According to DFT-LDA, monoclinic ScSbTe<sub>3</sub> [C2, no. 5] has an average Sc-site bond length (6 nearest neighbors) of 2.948 Å.
According to HSE06@PBE, tetragonal PbSrHf<sub>2</sub>O<sub>6</sub> [P4mm, no. 99] has a computed smallest direct gap of 4.875 eV.
At the GGA-PBE level, cubic Cu<sub>2</sub>Te [Fm-3m, no. 225] shows a density of electronic states g(E) within roughly 0.2 eV on either side of the Fermi level of 0.047 states/eV per atom, an elastic stiffness c11 of 69.32 GPa, an elastic stiffness c12 of 70.72 GPa and an elastic stiffness c44 of -2.66 GPa.
According to PET-MAD-S 1.6 (machine-learned potential), monoclinic Co<sub>2</sub>PdNiGe<sub>4</sub> [Pm, no. 6] has an average volume per atom of 13.8 A^3/atom.
At the GGA-PBEsol level, SnSiO4 [Cmmm] (+1.6% uniaxial strain along [100], other dimensions held) shows a mean nearest-neighbor separation of 1.855 Å, a minimum distance from Si to its nearest neighbors of 1.789 Å and a longest Si bond length in the first coordination shell of 1.865 Å.
At the DFT-LDA level, hexagonal CdAl<sub>3</sub> [P-6m2, no. 187] shows a bulk elastic modulus of 79 GPa.
At the RPBE level, orthorhombic Ta<sub>2</sub>ZnSi [Pmmm, no. 47] shows a density of electronic states g(E) within roughly 0.2 eV on either side of the Fermi level of 0.455 states/eV per atom.
At the PBE+D3(BJ) level, 1T-PtSe<sub>2</sub> (+1.6% biaxial strain in the (0001) plane) shows a strain along the (0001) plane normal of -2.156 %.
According to r²SCAN+D3(BJ), monoclinic CuSe<sub>2</sub>O<sub>5</sub> [C2/c, no. 15] (+1.5% biaxial strain in the (010) plane, other dimensions held) (remark: not the ground state) has an average in-plane stress (σ<sub>xx</sub> + σ<sub>yy</sub>)/2 (tensile > 0) of 0.865 GPa.
According to GGA-PBEsol, EuSrVO4 [I4mm] (-2% uniaxial strain along [100]) has a unit-cell parameter c of 12.46 Å, a volumetric mass density of 6.714 g/cc, a mean nearest-neighbor separation of 2.064 Å, a minimum distance from V to its nearest neighbors of 1.853 Å, a longest V bond length in the first coordination shell of 2.046 Å and a mean transverse normal strain of 0.520 %.
According to MACE-MPA-0 (machine-learned potential), TiNbWN3 [Pm] has a formation energy per atom of -0.97 eV/atom.
At the r²SCAN level, LaScTa2S8 [Cm, No. 8] shows a formation energy per atom of -1.48 eV/atom.